| crystal | case | functional | remark | result |
|---|---|---|---|---|
| dissociation of adsorbed AlI₂ into adsorbed AlI and I on the Al/Ni-terminated NiAl(110) surface | - | RPBE//rev-vdW-DF2 | this method puts whole depositions too far uphill | reaction energy for separately adsorbed reactants and products -0.08 eV |
| dissociation of adsorbed HCO into adsorbed CH and O on the Ni/Si-terminated NiSi(111) surface | - | RPBE//rev-vdW-DF2 | not checked against measurements | reaction energy for separately adsorbed reactants and products -0.87 eV |
| MoO₂(NH₂)Cl(ad) → MoO₂(HCl)(NH)(ad) step on the Mo/N termination of β-Mo₂N(001) | - | r2SCAN+rVV10//rev-vdW-DF2 | this method puts whole depositions too far uphill | reaction energy for separately adsorbed reactants and products 2.87 eV |
| the reaction Nb(N(CH3)2)4* → Nb(N(CH3)2)3* + N(CH3)2* on Si-terminated NbSi2(10-12) | - | rev-vdW-DF2 | this method puts whole depositions too far uphill | reaction energy for separately adsorbed reactants and products -2.06 eV |
| hydroxylated monoclinic ZrO2(-111), with 4.5 bridging OH per nm² | reaction C4H12NOSi* + H2O → C4H13NOSi + OH* at a full inhibitor layer of bis(dimethylamino)dimethylsilane (bound by SiMe2(NMe2)2 + H* → SiC4H12N* + C2H7N; 2.3 per nm²), 1.33 nm² cell | HSE06-D3(BJ)//r2SCAN+rVV10 | r2SCAN+rVV10 missed its lab check on layers' densities and losses | ΔE_r for forming the adsorbed products from the non-interacting reactants -0.15 eV; overall energy change of reaction from isolated reactants to isolated products 1.41 eV; desorption energy of the gaseous by-product 1.56 eV |
| elementary step cyclo[CH(SiCl₂)CHCHCHCH]* → cyclo[CH(SiCl)CHCHCHCH]* + Cl* over Si-terminated PtSi(011) (lattice parameters b < a < c) | - | rev-vdW-DF2 | not checked against measurements | reaction energy for separately adsorbed reactants and products -0.21 eV |
| methylated amorphous SiO₂ with 2.8 × 10¹⁴ Si-CH₃/cm² and 1.4 × 10¹⁴ OH/cm² (SiOCH model) | reaction O-H* + Ru(EtCp)2 → O-Ru(EtCp)* + EtCpH (Ru(EtCp)2 = bis(ethylcyclopentadienyl)ruthenium) at a full inhibitor layer of benzoic acid (bound by PhCOOH + OH* → C7H5O2* + H2O; 0.7 per nm²), 1.45 nm² cell | rev-vdW-DF2//r2SCAN+rVV10 | not checked against measurements; one patch of a glass that a learned potential made; the slab may have a lower form | ΔE_r for forming the adsorbed products from the non-interacting reactants 1.00 eV |
| amorphous Si3N4 with 4.3 NH2 and 4.3 NH per nm² | reaction N-H* + AlMe3 → N-AlMe2* + CH4 (AlMe3 = trimethylaluminium), 1.16 nm² cell | optB88-vdW//r2SCAN+rVV10 | not checked against measurements; its edge-sharing tetrahedra may be unusually reactive; one patch of a glass that a learned potential made; the slab has a lower form | ΔE_r for forming the adsorbed products from the non-interacting reactants -1.69 eV; overall energy change of reaction from isolated reactants to isolated products -1.48 eV; net reaction energy with reactants and products at infinite separation and the surface annealed -2.26 eV; desorption energy of the gaseous by-product 0.21 eV |
| dissociation of adsorbed C₂H₂ into CHC* and H* on Si-terminated t-WSi₂(112) (tetragonal) | - | r2SCAN+rVV10//rev-vdW-DF2 | not checked against measurements | reaction energy for separately adsorbed reactants and products -0.39 eV |
| elementary step NH₂N* + * → NHN* + H* on Ru(101̄5) | - | optB88-vdW//rev-vdW-DF2 | not checked against measurements | reaction energy for separately adsorbed reactants and products -0.81 eV |
| wurtzite-type CoO(0001) surface with a bridging OH coverage of 5.7 nm⁻² (model of the native oxide of Co) | reaction MoOF4 → MoOF3* + F*, 1.40 nm² cell | optB88-vdW//r2SCAN+rVV10 | not checked against measurements; other bonds change too; this method nearly closes the oxide's gap | ΔE_r for forming the adsorbed products from the non-interacting reactants -2.59 eV |
| reaction Al(dmap)(CH3)* → Al(CH3)* + dmap* on Ni(111) | dmap: 1-dimethylamino-2-propoxide | rev-vdW-DF2 | this method puts whole depositions too far uphill | reaction energy for separately adsorbed reactants and products 0.32 eV |